DFT results

We ran r2SCAN on HSE06 geometries on the Nb_{Hf}-Y_{Hf} complex in monoclinic hafnium(IV) oxide (charge +1, spin 1/2, about C1 symmetry, nucleus: Hf with 7 O at 2.06 to 2.18 Å, 2.16 Å from the atom with the most spin) (remark: the isotropic part lacks core polarization) and found that its A_iso(¹⁷⁷Hf) is -16.4 MHz and its dipolar ¹⁷⁷Hf hyperfine coupling constant T (A∥ = a_iso + 2T) is -0.53 MHz.

We ran r2SCAN on HSE06 geometries on Y_{Zr} in hafnium zirconate in Pc, no. 7 (polar orthorhombic phase, Hf and Zr in alternate (001) planes, charge 0, spin 1/2, about C1 symmetry, nucleus: Hf with 7 O at 2.09 to 2.24 Å, 2.11 Å from the atom with the most spin) (remark: a lower, rearranged state exists; the isotropic part lacks core polarization) and found that its A_iso(¹⁷⁷Hf) is -18.0 MHz and its dipolar ¹⁷⁷Hf hyperfine coupling constant T (A∥ = a_iso + 2T) is -0.54 MHz.